First-principles data

gaseous AlMe(OAc)⁺, singlet, cation of: (acetato)(methyl)aluminium by ωB97X-D3(BJ) -> Al-C distance (center to ligand) 1.898 Å, Al-O distance (center to ligand) 1.821 Å, C-Al-O angle 144 degrees, O-Al-O angle 73 degrees
the reactant complex of the gas-phase ligand exchange Ru(MeCp)2 + AlH3 → RuH(MeCp) + AlH2(MeCp), singlet by ωB97X-D3(BJ) -> Al-C distance (bond that the reaction forms) 2.40 Å, Al-C Mayer bond order (bond that the reaction forms) 0.34
B(CH₃)₃ + AlCl₃ → BCl(CH₃)₂ + Al(CH₃)Cl₂ TS (ligand exchange, gas phase), S = 0 pathway by ωB97X-D3(BJ) -> Al-C distance (forming bond) 1.97 Å, Al-C Mayer bond order (forming bond) 0.93
intermediate of the gas-phase ligand exchange Cu(P(CH3)3)Cp + AlH3 → CuH(P(CH3)3) + AlH2Cp, spin multiplicity 1, containing both the breaking and the forming bonds by ωB97X-D3(BJ) -> Al-C distance (bond that the reaction forms) 2.12 Å, Al-C Mayer bond order (bond that the reaction forms) 0.77
gas-phase formation of Al(SiH₃)(CH₃)₂ and CH₄ from Al(CH₃)₃ and SiH₄ by silylation by ωB97X-D3(BJ) -> Al-C distance (reacting bond in the first reactant) 1.96 Å, Al-C Mayer bond order (reacting bond in the first reactant) 1.05, Hirshfeld charge on the Al in the first reactant 0.59 e, H-Si distance (reacting bond in the second reactant) 1.48 Å, H-Si Mayer bond order (reacting bond in the second reactant) 0.96
the reactant complex of the gas-phase reaction Al(CH3CH(CH3)O)(CH3)2 + SiH3OSiOSiH3 → Al(Si(CH3)(OSiH3)2)(CH3CH(CH3)O)(CH3), singlet; second reactant: a molecular model of a twofold Si, which is a silylene; surface modeled: silica by ωB97X-D3(BJ) -> Al-C distance (bond that the reaction breaks) 1.95 Å, Al-C Mayer bond order (bond that the reaction breaks) 1.13, Al-Si distance (bond that the reaction forms) 3.19 Å, Al-Si Mayer bond order (bond that the reaction forms) 0.06, Si-C distance (bond that the reaction forms) 4.03 Å, Si-C Mayer bond order (bond that the reaction forms) 0.00
intermediate of the gas-phase ligand exchange Mo(CH2CHCH2)Cp(CO)2 + AlH3 → MoHCp(CO)2 + AlH2(CH2CHCH2), spin multiplicity 1, containing both the breaking and the forming bonds by ωB97X-D3(BJ) -> Al-C distance (bond that the reaction forms) 2.25 Å, Al-C Mayer bond order (bond that the reaction forms) 0.76
post-reaction complex for the gas-phase ligand metathesis Zn(C₂H₅)₂ + AlI₃ → Zn(C₂H₅)I + Al(C₂H₅)I₂, singlet state by ωB97X-D3(BJ) -> Al-C distance (bond that the reaction forms) 1.93 Å, Al-C Mayer bond order (bond that the reaction forms) 1.11
transition state of the gas-phase reaction Al(CH3CH(CH3)O)(CH3)2 + SiH3OSiOSiH3 → Al(Si(CH3)(OSiH3)2)(CH3CH(CH3)O)(CH3), singlet path; second reactant: a molecular model of a twofold Si, which is a silylene; surface modeled: silica by ωB97X-D3(BJ) -> Al-C distance (breaking bond) 2.08 Å, Al-C Mayer bond order (breaking bond) 0.72, Al-Si distance (forming bond) 2.40 Å, Al-Si Mayer bond order (forming bond) 0.65, Si-C distance (forming bond) 2.42 Å, Si-C Mayer bond order (forming bond) 0.41
gas-phase ligand exchange InCp + AlCl3 → InCl + AlCpCl2 by ωB97X-D3(BJ) -> Al-C distance (new bond in the second product) 2.19 Å, Al-C Mayer bond order (new bond in the second product) 2.18, Hirshfeld charge on the Al in the second product 0.46 e
gaseous Al(CF3)Cl⁻, singlet, anion of: chloro(trifluoromethyl)aluminium by ωB97X-D3(BJ) -> Al-C distance 2.147 Å, Al-Cl distance 2.253 Å, C-Al-Cl angle 93 degrees
gaseous AlMe2Cl⁻, doublet, anion of: chlorodimethylaluminium (DMAC) by ωB97X-D3(BJ) -> Al-C distance (center to ligand) 2.004 Å, Al-Cl distance 2.245 Å, C-Al-C angle 112 degrees, C-Al-Cl angle 106 degrees
gas-phase reaction Al(CH3)3 + SiF(OSiH3)3 → Al(CH3)2F + Si(CH3)(OSiH3)3, second reactant: a molecular model of a fluoride; surface modeled: silica by ωB97X-D3(BJ) -> Al-C distance (reacting bond in the first reactant) 1.96 Å, Al-C Mayer bond order (reacting bond in the first reactant) 1.05, Hirshfeld charge on the Al in the first reactant 0.59 e, Si-F distance (reacting bond in the second reactant) 1.58 Å, Si-F Mayer bond order (reacting bond in the second reactant) 1.22, Hirshfeld charge on the Si at the reaction site in the second reactant 0.63 e
the product complex of the gas-phase ligand exchange Zn(C2H5)2 + AlH3 → ZnH(C2H5) + AlH2(C2H5), singlet by ωB97X-D3(BJ) -> Al-C distance (bond that the reaction forms) 1.96 Å, Al-C Mayer bond order (bond that the reaction forms) 1.04
the transition state of the gas-phase ligand exchange Ni(CH2CHCH2)Cp + AlI3 → NiCpI + Al(CH2CHCH2)I2, singlet path, step 1 of 2 by ωB97X-D3(BJ) (remark: spin-contaminated) -> Al-C distance (bond that the reaction forms) 2.13 Å, Al-C Mayer bond order (bond that the reaction forms) 0.66
post-reaction complex for the gas-phase ligand metathesis Pt(CH₂CHCH₂)₂ + Al(CH₃)₃ → Pt(CH₂CHCH₂)(CH₃) + Al(CH₂CHCH₂)(CH₃)₂, singlet state by ωB97X-D3(BJ) -> Al-C distance (bond that the reaction forms) 2.03 Å, Al-C Mayer bond order (bond that the reaction forms) 0.90
post-reaction complex for the gas-phase ligand metathesis AlH(CH₃)₂ + BCl₃ → AlH(CH₃)Cl + BCl₂CH₃, singlet state by ωB97X-D3(BJ) -> Al-C distance (bond that the reaction breaks) 3.62 Å, Al-C Mayer bond order (bond that the reaction breaks) 0.00, B-Cl distance (bond that the reaction breaks) 3.81 Å, B-Cl Mayer bond order (bond that the reaction breaks) 0.00, Al-Cl distance (bond that the reaction forms) 2.09 Å, Al-Cl Mayer bond order (bond that the reaction forms) 1.19
gaseous AlMe2(PH3)⁻, singlet, anion of: dimethyl(phosphine)aluminium by ωB97X-D3(BJ) -> Al-C distance (center to ligand) 2.050 Å, Al-P distance 2.578 Å, C-Al-C angle 102 degrees, smallest C-Al-P angle 96 degrees, largest C-Al-P angle 97 degrees
the product complex of the gas-phase ligand exchange AlH(CH3)2 + AlCl3 → AlH(CH3)Cl + Al(CH3)Cl2, singlet by ωB97X-D3(BJ) -> Al-C distance (bond that the reaction breaks) 4.12 Å, Al-C Mayer bond order (bond that the reaction breaks) 0.00, Al-Cl distance (bond that the reaction breaks) 4.07 Å, Al-Cl Mayer bond order (bond that the reaction breaks) 0.00, Al-Cl distance (bond that the reaction forms) 2.10 Å, Al-Cl Mayer bond order (bond that the reaction forms) 1.18
the reactant complex of the gas-phase reaction Al(CH3CH(CH3)O)(CH3)2 + Si(OCH3)(OSiH3)3 → Al(OSi(OSiH3)3)(CH3CH(CH3)O)(CH3) + C2H6, singlet; second reactant: a molecular model of a methoxy group; surface modeled: silica by ωB97X-D3(BJ) -> Al-C distance (bond that the reaction breaks) 1.96 Å, Al-C Mayer bond order (bond that the reaction breaks) 1.17, C-O distance (bond that the reaction breaks) 1.44 Å, C-O Mayer bond order (bond that the reaction breaks) 0.83, Al-O distance (bond that the reaction forms) 1.95 Å, Al-O Mayer bond order (bond that the reaction forms) 0.45
transition state of the gas-phase ligand exchange RuCp2 + AlCl3 → RuCpCl + AlCpCl2, reaction step 1 of 2 on the singlet potential energy surface by ωB97X-D3(BJ) -> Al-C distance (bond that the reaction forms) 2.00 Å, Al-C Mayer bond order (bond that the reaction forms) 0.74
gaseous Al(CH2Ph)Cl2 by PBE0-D3(BJ) -> Al-C distance (centre to ligand) 1.941 Å, Al-Cl distance (centre to ligand) 2.088 Å, intrinsic atomic orbital charge on the central Al 1.07 e, Bader charge on the central Al 2.35 e
the gas-phase ligand exchange AlH(CH3)2 + Si2H6 → AlH2(CH3) + CH3SiH2SiH3 by ωB97X-D3(BJ) -> Al-C distance (reacting bond in the first reactant) 1.95 Å, Al-C Mayer bond order (reacting bond in the first reactant) 1.06, Hirshfeld charge on the Al in the first reactant 0.55 e, Si-H distance (reacting bond in the second reactant) 1.49 Å, Si-H Mayer bond order (reacting bond in the second reactant) 0.95, Hirshfeld charge on the Si at the reaction site in the second reactant 0.2 e
gas-phase reaction Al(CH3CH(CH3)O)(CH3)2 + cyclo[NHSiH2NHSiH2] → Al(NHSiH2NHSiH2CH3)(CH3CH(CH3)O)(CH3), second reactant: a molecular model of a silazane ring of two Si; surface modeled: silicon nitride by ωB97X-D3(BJ) (remark: the new group bends back onto the metal, which a surface may not allow) -> Al-C distance (broken bond, in the product) 3.85 Å, Al-C Mayer bond order (broken bond, in the product) 0.00, Al-N distance (new bond in the product) 1.85 Å, Al-N Mayer bond order (new bond in the product) 0.90, Si-C distance (new bond in the product) 1.86 Å, Si-C Mayer bond order (new bond in the product) 1.15